First-principles data

[harmonic transition-state theory on RPBE//rev-vdW-DF2] Rh(CO)₂(a) → Rh(CO)(a) + CO(a) on the rhodium (111) surface: log10 of the forward rate constant in s⁻¹ (200 °C) = 11.8, log10 of the forward rate constant in s⁻¹ (300 °C) = 12.0, log10 of the forward rate constant in s⁻¹ (400 °C) = 12.2, log10 of the backward rate constant in s⁻¹ (300 °C, per site at unit coverages) = 11.4